Crystal & Symmetry & Case & Functional & Remark & E(pair) − E(isolated defects) [eV] \\
\hline
Cd4P7Te & P1 & far pair & PET-OMat-S (machine-learned potential) & - & 0.045 \\
Cd$_{7}$NaO$_{8}$ & P4/mmm & long dopant–dopant distance & DFT (LDA) & doubtful: it includes the strain energy of another functional's geometry & 0.320 \\
Zn$_{3}$Cd$_{4}$SeS$_{6}$ & C2 & near pair & r2SCAN+SOC & doubtful: it includes the strain energy of another functional's geometry & -0.013 \\
In$_{4}$Zn$_{4}$PO$_{9}$ & Cm & long dopant–dopant distance & PBEsol+U & doubtful: it includes the strain energy of another functional's geometry & -0.680 \\
Y2NiPd7P4 & P-1 & close pair & MACE-MPA-0 (machine-learned potential) & - & 0.011 \\
SrMo6PS7 & R-3 & far pair & HSEsol & doubtful: it includes the strain energy of another functional's geometry & -0.078 \\
Sn$_{7}$LiSe$_{8}$ & I4/mmm & long dopant–dopant distance & PET-OMAD-S (machine-learned potential) & - & 0.103 \\
FeZn$_{5}$Hg$_{3}$Se$_{9}$ & Cm & near pair & MS-PBEl & doubtful: it includes the strain energy of another functional's geometry & -0.277 \\
Ga$_{3}$B$_{15}$P$_{16}$O$_{2}$ & Cm & pair in the middle configuration & DFT-r2SCAN & doubtful: the cells may differ in a second way, such as a distortion that only some of them made, so their differences needn't come from the stated change & -5.639 \\
Pd$_{4}$Ba$_{2}$SbS$_{7}$ & Cm & near pair & DFT-r2SCAN & doubtful: the reference from which the result counts may be unsound & -0.967 \\
Al$_{7}$Mn$_{8}$As & I4/mmm & near pair & DFT-PBEsol & doubtful & -0.168 \\
Sn$_{4}$Pd$_{11}$Al & P4/mmm & pair in the middle configuration & SevenNet-l3i5 (machine-learned potential) & - & 0.535 \\
Sc8GaB18 & C2/c & middle pair & PET-OMAD-S (machine-learned potential) & - & 0.069 \\
Ta5MoIr6 & Cm & middle pair & DFT-r2SCAN & doubtful: the reference from which the result counts may be unsound & 0.067 \\
BiPt$_{8}$PdSc$_{2}$ & I4/mmm & pair in the middle configuration & SevenNet-0 (machine-learned potential) & - & -0.012 \\
In$_{4}$S$_{5}$Br & - & nanosheet, long dopant–dopant distance & MACE-MPA-0 (machine-learned potential) & - & 0.619 \\